Formula; Symmetry; Method; Result
GaGeKS2Se2; C2; HSE06; K_0 22 GPa
MgGa2SnN4; I-42m; AFQMC; cohesive energy 4.333 eV/atom